compound	symmetry	case	theory	mean atomic volume [A^3/atom]
In2Au4Ca	I4/mmm, #139	(100) in-plane biaxial strain of -1%	PET-OMat-S (machine-learned potential)	21.1
MnTiAs	P-62m, #189	120-degree spin ordering	AM05	13.4
AlPtLa	C2/m, #12	-	DFT (PBEsol)	22.6
InNb6Ti	Amm2, #38	-	MACE-MPA-0 (machine-learned potential)	18.5